Ba2SnPbO6 (Fm-3m) by PBEsol => bulk elastic modulus 130 GPa
SnSiGe2 (R3m) by PBEsol => cell volume per atom 24.7 A^3/atom
SrPbF4 (R-3m) by PET-MAD-S 1.6 (machine-learned potential) => formation enthalpy -3.44 eV/atom
PdP2 (C2/c) by PBEsol => cell volume per atom 16.4 A^3/atom
Ni2PdO4 (Cmmm) by r²SCAN+rVV10 => cell volume per atom 10.4 A^3/atom
ordered CdS0.4Se0.6 (R3m), +0.5% biaxial strain in the (0001) plane by r2SCAN (remark: without LO-TO splitting) => highest-frequency Γ mode without LO–TO splitting 287 1/cm
ZrWSe3Te (P3m1) by rVV10 => C44 16.65 GPa, Poisson's ratio from the Hill-averaged bulk and shear moduli 0.225
HfZrSe2Te2 (P-6m2) by rVV10 => formation enthalpy -0.88 eV/atom
Pb6SSe3Te2 (Pmm2) by PBEsol (remark: without LO-TO splitting) => highest-frequency Γ mode without LO–TO splitting 184 1/cm
LiCu3TiS4 (P-43m) by PET-MAD-S 1.6 (machine-learned potential) => VRH shear modulus G 28.43 GPa, VRH Young's modulus 72.83 GPa, C11 104.1 GPa, C12 31.04 GPa, C44 24.03 GPa, Poisson's ratio from the Hill-averaged bulk and shear moduli 0.281
Ta3MoAs4 (C2) by PET-OMAD-S (machine-learned potential) (remark: without LO-TO splitting) => highest-frequency Γ mode without LO–TO splitting 282 1/cm
BaPdAs (P-6m2) by RPA@r²SCAN => formation enthalpy -1.02 eV/atom
PtIn2 (Fm-3m) by PET-MAD-S 1.6 (machine-learned potential) (remark: without LO-TO splitting) => highest-frequency Γ mode without LO–TO splitting 132 1/cm
ZrTaNb4N6 (P-6m2) by GAM => formation enthalpy -0.55 eV/atom
KTlGeCl6 (F-43m) by HSE06 => theoretical electronic band gap 3.47 eV
Cu2CdSiSe4 (I-42m) by PBEsol => m_e* 0.05 m_0